Computed values

Co migration by the interstitial mechanism in zinc-blende GaP (space group F-43m) (path: the lowest for long-range travel, charge +1) was studied in HSE06 (remark: a rival form or path lies close; not checked against measurements), where its lowest eigenvalue of the saddle-point elastic dipole tensor relative to the orientation-averaged ground state (positive for lattice expansion) equals 1.5 eV, its intermediate principal component of the activation elastic dipole, saddle point minus orientation-averaged ground state (positive if it expands the crystal) equals 2.7 eV and its ΔP_max, largest principal elastic dipole of the transition state after subtracting the orientation-averaged ground-state dipole (positive for dilatation of the crystal) equals 4.1 eV.

He_i migration in sinoite (Si2N2O) (path: the lowest for long-range travel along one line, charge 0) was studied in r2SCAN (remark: not checked against measurements), where its lowest eigenvalue of the saddle-point elastic dipole tensor relative to the orientation-averaged ground state (positive for lattice expansion) equals -0.7 eV, its intermediate principal component of the activation elastic dipole, saddle point minus orientation-averaged ground state (positive if it expands the crystal) equals 0.0 eV and its ΔP_max, largest principal elastic dipole of the transition state after subtracting the orientation-averaged ground-state dipole (positive for dilatation of the crystal) equals 3.2 eV.

Within HSE06, K_i migration in As1 Ga1 (path: the lowest for long-range travel, charge +1) (remark: the same calculation in r2SCAN missed its lab check) is found to have a lowest eigenvalue of the saddle-point elastic dipole tensor relative to the orientation-averaged ground state (positive for lattice expansion) of -5.0 eV, an intermediate principal component of the activation elastic dipole, saddle point minus orientation-averaged ground state (positive if it expands the crystal) of -4.0 eV and a ΔP_max, largest principal elastic dipole of the transition state after subtracting the orientation-averaged ground-state dipole (positive for dilatation of the crystal) of 13.1 eV.

Within HSE06, B migration by the interstitial mechanism in hexagonal La2O3 (space group P-3m1) (path: the lowest for long-range travel within one plane, charge -1) (remark: a change of spin could lower the barrier; a rival form or path lies close; the supercell may bias an open shell's anisotropy; not checked against measurements) is found to have a lowest eigenvalue of the saddle-point elastic dipole tensor relative to the orientation-averaged ground state (positive for lattice expansion) of -12.2 eV, an intermediate principal component of the activation elastic dipole, saddle point minus orientation-averaged ground state (positive if it expands the crystal) of -7.9 eV and a ΔP_max, largest principal elastic dipole of the transition state after subtracting the orientation-averaged ground-state dipole (positive for dilatation of the crystal) of -3.2 eV.